Formula & Symmetry & Theory & ΔHf [eV/atom] & experiment \\
\hline
monoclinic Li₂Al₂Se₃S & C2, No. 5 & r2SCAN & -1.31 & - \\
monoclinic InCl₃ (indium trichloride) & C2/m, No. 12 & r2SCAN & -1.40 & formation enthalpy -128.4 kcal/mol (298 K) \\